{"compound": "Eu2GdUO6", "space_group": "Fm-3m", "method": "r²SCAN+U shifted to the HSE06 gap", "direct-transition absorption onset at α = 10 × 10⁴ cm⁻¹ [eV]": 3.75, "coefficient of direct absorption for 589 nm light [per μm]": 0.00, "theoretical maximum power conversion efficiency of a 0.5 μm thick solar cell from direct absorption [%]": 1.0}
{"compound": "Na6FeF8", "space_group": "Immm", "method": "r²SCAN+U shifted to the HSE06 gap", "direct-transition absorption onset at α = 10 × 10⁴ cm⁻¹ [eV]": 8.07, "coefficient of direct absorption for 589 nm light [per μm]": 0.00, "theoretical maximum power conversion efficiency of a 0.5 μm thick solar cell from direct absorption [%]": 0.0}
{"compound": "Ra2CrNbO6", "space_group": "Fm-3m", "method": "r²SCAN+U shifted to the HSE06 gap", "direct-transition absorption onset at α = 10 × 10⁴ cm⁻¹ [eV]": 4.53, "coefficient of direct absorption for 589 nm light [per μm]": 0.00, "theoretical maximum power conversion efficiency of a 0.5 μm thick solar cell from direct absorption [%]": 0.0}
{"compound": "Cs2NaLuI6 (cesium sodium lutetium iodide)", "space_group": "Fm-3m", "method": "r²SCAN+rVV10 shifted to the HSE06 gap", "direct-transition absorption onset at α = 10 × 10⁴ cm⁻¹ [eV]": 4.79, "coefficient of direct absorption for 589 nm light [per μm]": 0.00, "theoretical maximum power conversion efficiency of a 0.5 μm thick solar cell from direct absorption [%]": 0.0}
{"compound": "NaBa2IO6", "space_group": "Fm-3m", "method": "r²SCAN shifted to the HSE06 gap", "direct-transition absorption onset at α = 10 × 10⁴ cm⁻¹ [eV]": 5.88, "coefficient of direct absorption for 589 nm light [per μm]": 0.00, "theoretical maximum power conversion efficiency of a 0.5 μm thick solar cell from direct absorption [%]": 0.0}
{"compound": "Cs2SeBr2F4", "space_group": "I4/mmm", "method": "r²SCAN+rVV10 shifted to the HSE06 gap", "direct-transition absorption onset at α = 10 × 10⁴ cm⁻¹ [eV]": 2.27, "coefficient of direct absorption for 589 nm light [per μm]": 0.00, "theoretical maximum power conversion efficiency of a 0.5 μm thick solar cell from direct absorption [%]": 17.1}
{"compound": "vacancy-ordered double perovskite Cs2SnCl6", "method": "r²SCAN+rVV10 shifted to the HSE06 gap", "direct-transition absorption onset at α = 10 × 10⁴ cm⁻¹ [eV]": 5.07, "coefficient of direct absorption for 589 nm light [per μm]": 0.00, "theoretical maximum power conversion efficiency of a 0.5 μm thick solar cell from direct absorption [%]": 0.0}
{"compound": "SrSnF6 (strontium tin fluoride)", "space_group": "Fm-3m", "method": "r²SCAN shifted to the HSE06 gap", "direct-transition absorption onset at α = 10 × 10⁴ cm⁻¹ [eV]": 8.93, "coefficient of direct absorption for 589 nm light [per μm]": 0.00, "theoretical maximum power conversion efficiency of a 0.5 μm thick solar cell from direct absorption [%]": 0.0}